Computed values

Formula; Space group; Functional; Remark; Magnetic moment [μB/atom]
orthorhombic As6Ba3Fe4Li2; Fmmm, No. 69; r2SCAN meta-GGA; -; 0.00
monoclinic Al2Cu2SeTe3; C2, No. 5; r2SCAN+rVV10; -; 0.00
CrMoSe4; Pm; r2SCAN+rVV10; -; 0.00
KSr2Ca2Pt4Zn2P6; P-3m1; r2SCAN meta-GGA; -; 0.00
TlInGaPb3; Pmmn; r2SCAN meta-GGA; -; 0.00
hexagonal Ge2N5Nb2; P63/mmc, No. 194; r2SCAN meta-GGA; the magnetic order is undecided; 0.09
monoclinic Hf2O6RbY; C2/m, No. 12; r2SCAN0; -; 0.00
CrTiVO6; Pc; r2SCAN+U; -; 0.00
NaTa3Ir3CuSnGeSb2; R3m; r2SCAN meta-GGA; -; 0.00
triclinic Gd8O48Sc8TeW7; P1, No. 1; r2SCAN meta-GGA; the magnetic order is undecided; 0.00
rhombohedral GeO3Sn; R-3, No. 148; HSE06 hybrid DFT; -; 0.00
monoclinic Pb2S3; C2/m, No. 12; optB86b-vdW; -; 0.00